Calculated properties

HSE06 hybrid DFT gives Ag₂KCs₃Sb₂ [Pm] a formation energy per atom of -0.4 eV atom⁻¹.

HSE06 hybrid DFT predicts that La2AsBi [R-3m] (remark: doubtful: it includes the strain energy of another functional's geometry) has a formation energy per atom of -1.5 eV atom⁻¹.